Simulation summary

Compound  Space group  System  Theory  Remark  Computed energy band gap [eV]
CoIr  P6$_3$/mmc, hexagonal  +3.6% biaxial strain in (0001), no Poisson relaxation  DFT (LDA)  not the ground state  0.00